We ran r2SCAN+rVV10 on the ZrSiS/1L SnS junction and found that its work of separation without relaxation is 0.332 J m⁻², its monolayer–substrate separation is 3.138 Å, its WF of the contact is 4.830 eV and its vacuum level shift on adding the 2D layer is -0.186 eV.
We ran r2SCAN+rVV10 on the PtTe/1L α-In<sub>2</sub>Se<sub>3</sub> (tetrahedral In down) junction and found that its work of separation without relaxation is 0.313 J m⁻², its monolayer–substrate separation is 3.263 Å, its WF of the contact is 4.772 eV and its vacuum level shift on adding the 2D layer is 1.302 eV.
When monolayer BiOCl on NiSi2(111) is calculated with r2SCAN+rVV10, the work of separation without relaxation is 0.255 J m⁻², the monolayer–substrate separation is 3.213 Å, the WF of the contact is 4.608 eV and the vacuum level shift on adding the 2D layer is -0.056 eV.
When the RuO<sub>2</sub>(110)/1L PdS<sub>2</sub> junction is calculated with r2SCAN+rVV10, the work of separation without relaxation is 0.537 J m⁻², the monolayer–substrate separation is 2.014 Å, the WF of the contact is 5.474 eV and the vacuum level shift on adding the 2D layer is -0.250 eV.